At the DFT (LDA) level, RbLiWO4 [I-4] shows a GH of 11.80 GPa, a Young's modulus (Voigt–Reuss–Hill average) of 31.64 GPa, an elastic constant C11 of 65.40 GPa, an elastic constant C12 of 19.74 GPa and an elastic constant C13 of 16.94 GPa.

At the PET-OMat-S (machine-learned potential) level, Ca2V2O7 [P-1] (+3% [010] uniaxial strain) shows an energy relative to the unstrained structure of 4.214 meV per atom and a uniaxial normal stress (compression negative) of 3.225 GPa.

According to DFT-PBEsol, Ba2Ag2SeTeH2 [P4mm] has an E_f of -0.78 eV atom⁻¹.

At the DSH level, MgHgSiGeP4 [I-4] shows a calculated energy band gap of 2.13 eV.

According to v2-sregTM, Pt5Al3 [Cmmm] has an electronic density of states near the Fermi level (within about 0.2 eV) of 0.306 states/eV per atom.

At the DFT (r2SCAN) level, SrGaN [P4/nmm] shows an electronic density of states near the Fermi level (within about 0.2 eV) of 0.164 states/eV per atom, a direction-averaged Drude plasma frequency of 3.415 eV, a Drude plasma frequency for light polarized in the basal plane of 3.933 eV, a free-carrier plasma energy in the c direction of 2.011 eV, a ρ0λ averaged over transport directions of 30.98 10⁻¹⁶ Ω m² and a resistivity–mean free path product in the basal plane of 24.88 10⁻¹⁶ Ω m².

According to hybrid DFT (HSE06), NaAgAl2S4 [I-4] ((001) biaxial strain, ε = +1%) (remark: without LO-TO splitting) has a maximum zone-center phonon frequency (no LO-TO splitting) of 445 cm-1.

According to r²SCAN+rVV10, MnHfF6 [R-3] (remark: doubtful: it relaxed to a cell whose proportions differ from the given one's by over 8%) has an electron effective mass m* of 0.56 m_0.

According to DFT-PBEsol, Li2BeSiTe4 [I-4] (at 6 gigapascals) (remark: doubtful) has a static dielectric constant κ of 9.0.

According to hybrid DFT (HSE06), TaO [R-3m] (on the lattice of VO) has an electronic density of states near the Fermi level (within about 0.2 eV) of 0.288 states/eV per atom and an average vF of 11.23 10⁵ m/s.

According to optB86b-vdW, Al3SnCu2 [Fmm2] has an electronic density of states near the Fermi level (within about 0.4 eV) of 0.279 states/eV per atom and a mixing energy relative to Al2Cu and Sn2Cu in the I4/mcm structure of 47.32 meV per atom.

At the DFT-PBEsol level, Ru5Ni [P-6m2] (at 20 gigapascals) shows a lowest q = 0 optical phonon frequency ν_opt (minus sign if imaginary) of 90.99 cm-1.

At the DFT (LDA) level, Hf2TaNbGe2 [Immm] shows an electronic density of states near the Fermi level (within about 0.2 eV) of 0.467 states/eV per atom.

According to DFT (LDA), inverse Heusler Fe2CoSi [F-43m] (+0.75% biaxial strain in the (001) plane) has an electronic density of states near the Fermi level (within about 0.2 eV) of 0.598 states/eV per atom, an average vF of 3.066 10⁵ m/s, a DOS spin polarization near EF of 1.30 %, a maximum spin magnetic moment on a single atom of 2.456 μB, an energy relative to the unstrained structure of 0.782 meV per atom and a half-trace of the in-plane stress tensor (compression negative) of 1.796 GPa.

According to mBEEF, Sn3HgSeTe3 [Amm2] has an E_f of -0.22 eV atom⁻¹.

At the hybrid DFT (HSE06) level, Mg2HfIn [P4/mmm] shows a bulk modulus of 72 GPa.